formula, symmetry, system, method, magnetic moment per atom [μB per atom]
WMn₂Ga, "Fm-3m, no. 225", "(110) surface, 6.2 Å thick film", GGA-PBEsol, 0.7